First-principles data

Task: estimate the r²SCAN result for Li7O2 (I4/mmm) (remark: the magnetic order is undecided).
Answer: total magnetic moment per atom 0.10 μB/atom

Q: What does r²SCAN give for dimagnesium silicate (R-3)?
A: The total magnetic moment per atom is 0.00 μB/atom.

Task: estimate the r2SCAN+U result for FeInO4Zn (P4122).
Answer: total magnetic moment per atom 0.00 μB/atom

Task: estimate the r2SCAN+rVV10 result for ZrTaV2Se6 (P1).
Answer: total magnetic moment per atom 0.00 μB/atom

Task: estimate the r²SCAN result for FO4Rh3 (Cm).
Answer: total magnetic moment per atom 0.00 μB/atom

Task: estimate the r2SCAN+U result for Mn3O4Sr (P21).
Answer: total magnetic moment per atom 0.00 μB/atom

Task: estimate the r2SCAN+U result for Co3Cu2O4 (P2).
Answer: total magnetic moment per atom 0.00 μB/atom

Q: What does r²SCAN give for B2 MgPd?
A: The total magnetic moment per atom is 0.00 μB/atom.

Q: What does r2SCAN+U+rVV10 give for O5Sn2V (Cc) (remark: the magnetic order is undecided)?
A: The total magnetic moment per atom is 0.36 μB/atom.

Task: estimate the HSEsol result for CK3NaO3SSe (P3).
Answer: total magnetic moment per atom 0.00 μB/atom

Q: What does r²SCAN give for B12Fe5N12Se5 (P-1)?
A: The total magnetic moment per atom is 0.00 μB/atom.

Q: What does r²SCAN give for CrN6Nb11 (Cm) (remark: the magnetic order is undecided)?
A: The total magnetic moment per atom is 0.00 μB/atom.

Task: estimate the r2SCAN+rVV10 result for CrMo4O15 (P1).
Answer: total magnetic moment per atom 0.00 μB/atom

Task: estimate the r²SCAN result for Hf2N4Si (Pmma).
Answer: total magnetic moment per atom 0.00 μB/atom

Task: estimate the r2SCAN+rVV10 result for BiIr2O7 (C2/c) (remark: the magnetic order is undecided).
Answer: total magnetic moment per atom 0.00 μB/atom

Task: estimate the r²SCAN result for Be5CaP4 (P63mc).
Answer: total magnetic moment per atom 0.00 μB/atom

Q: What does r²SCAN give for PrNiGe3 (Cmmm) (remark: 4f moments left out)?
A: The total magnetic moment per atom is 0.00 μB/atom.

Q: What does r²SCAN give for CaCuMnSe4Zn (R3m) (remark: the magnetic order is undecided)?
A: The total magnetic moment per atom is 0.00 μB/atom.

Q: What does r2SCAN+rVV10 give for ordered CdSe0.2S0.8 (R3m)?
A: The total magnetic moment per atom is 0.00 μB/atom.

Task: estimate the r²SCAN result for Bi2CaO6Si (Cc).
Answer: total magnetic moment per atom 0.00 μB/atom

Q: What does r²SCAN give for Hf4NiB (P4/mcc)?
A: The total magnetic moment per atom is 0.00 μB/atom.

Q: What does r²SCAN give for AsBSi2 (I-42d)?
A: The total magnetic moment per atom is 0.00 μB/atom.

Q: What does r²SCAN give for AlLa4LiO10Ti (Cmc21)?
A: The total magnetic moment per atom is 0.00 μB/atom.

Q: What does r²SCAN give for IrNa4O4 (I4/m)?
A: The total magnetic moment per atom is 0.00 μB/atom.

Q: What does r²SCAN give for AlFe4GeSi4 (P4/mmm)?
A: The total magnetic moment per atom is 0.00 μB/atom.

Q: What does r²SCAN give for C6Mo4ReW (P-62m)?
A: The total magnetic moment per atom is 0.00 μB/atom.

Task: estimate the r²SCAN result for Ba3Cu2Ga (P21/m).
Answer: total magnetic moment per atom 0.00 μB/atom

Task: estimate the r²SCAN result for AgCuF4 (P21).
Answer: total magnetic moment per atom 0.00 μB/atom

Q: What does r2SCAN+U give for MnCrO3 (Cc) (remark: the magnetic order is undecided)?
A: The total magnetic moment per atom is 0.20 μB/atom.

Task: estimate the r²SCAN result for MoO6RuSc (Pmmn) (remark: the magnetic order is undecided).
Answer: total magnetic moment per atom 0.11 μB/atom

Q: What does r2SCAN+rVV10 give for CuPt4Sb3 (P63/mmc)?
A: The total magnetic moment per atom is 0.00 μB/atom.

Q: What does r2SCAN+rVV10 give for O5Sb2Sn2 (Cmce)?
A: The total magnetic moment per atom is 0.00 μB/atom.